Computed values

Calculations on a vacant carbon site neighboring an oxygen-on-carbon substitution in 4H-SiC (most stable configuration on the diffusion path) with HSE06 (remark: a rival form or path lies close; not checked against measurements) yield an Ω_rel at q = 0 of -1.7 Å^3. Calculations on a vacant gallium site in β-Ga2O3 (most stable configuration of each charge state) with DD-r2SCAN (remark: not checked against measurements) yield a relaxation volume at charge -3, Fermi level at the top of the valence band of 3.7 Å^3, a relaxation volume ΔV_rel of the -3 charge state, Fermi energy at the conduction band edge of -17.9 Å^3, a linear strain dependence of the formation energy under in-plane biaxial tension on (001), defect charge -3, Fermi level pinned at the valence band edge of 5 meV/% and a formation energy change per unit tensile strain under [100] uniaxial stress, q = -3, EF at the valence band maximum of -85 meV/%. Calculations on Zn on Si's site next to a vacancy of Si in diamond cubic Si [Fd-3m] (in its lowest form at each charge) with DD-r2SCAN yield an Ω_rel at q = 0 of -23.9 Å^3, a rate of change of formation energy with (001) in-plane biaxial tensile strain at charge 0 of 186 meV/%, a dE_f/dε for uniaxial stress ∥ [110] (ε > 0 in tension, q = 0, min. over orientations) of 46 meV/% and a strain derivative of the defect formation energy for uniaxial stress along [110] (tensile strain positive), charge state 0, maximum over defect orientations of 129 meV/%. With r2SCAN, we obtain for a titanium-on-hafnium substitution neighboring a carbon-on-oxygen substitution in o-HfO2 [Pca21] (most stable configuration of each charge state) (remark: not checked against measurements) a relaxation volume at charge +2, Fermi level at the top of the valence band of 0.1 Å^3, a relaxation volume ΔV_rel of the +2 charge state, Fermi energy at the conduction band edge of 3.6 Å^3, a linear strain dependence of the formation energy under in-plane biaxial tension on (001), defect charge +2, Fermi level pinned at the valence band edge of 3 meV/% and a formation energy change per unit tensile strain under [100] uniaxial stress, q = +2, EF at the valence band maximum of 16 meV/%.